DFT results

Within r2SCAN+D3(BJ)-ATM, rhombohedral Ba2BiO6Ta [R-3] is found to have a structural energy difference relative to the Fm-3m form of -15.73 meV per atom.

monoclinic CGe5Si6 [Cm] (sheared by +5.4% between the [001] and [010] axes) was studied in GFN1-xTB (tight binding), where its strain-induced change in total energy equals 9.300 meV per atom and its shear stress component equals 2.680 GPa.

Within DFT (PBEsol), HfWTi2O8 [Pm] (+1% biaxial strain in the (001) plane) is found to have a longest Ti–X distance (X = first-shell neighbor) of 2.061 Å and a perpendicular strain ε_⊥ along the (001) normal of -1.292 %.

Al6P2As3Sb [Cm] (-0.8% uniaxial strain along [001]) was studied in DFT (PBE), where its hole conductivity effective mass (directional harmonic mean) equals 0.297 m₀, its strain-induced change in total energy equals 0.615 meV per atom and its uniaxial stress (tension positive) equals -1.046 GPa.

monoclinic LaO9Ta3 [C2/m] (+1% [010] uniaxial strain) was studied in DFT (PBEsol), where its lattice parameter along the a axis equals 16.57 Å, its lattice constant b equals 5.596 Å, its c equals 9.646 Å, its mass density equals 7.484 g cm⁻³, its ⟨d_NN⟩ equals 2.004 Å and its d_min(O–first shell) equals 1.897 Å.

Within HSEsol, monoclinic Ge15Si [Pm] is found to have a theoretical smallest direct gap of 0.565 eV.

rhombohedral Al2BrP [R-3m] (external pressure of 1 GPa) was studied in DFT (PBE), where its volume per atom equals 20 Å3/atom.

tetragonal Al3InN4 [I4/mmm] (+1.2% [001] uniaxial strain) was studied in DFT (PBEsol), where its strain-induced change in total energy equals 1.272 meV per atom and its uniaxial stress (tension positive) equals 3.613 GPa.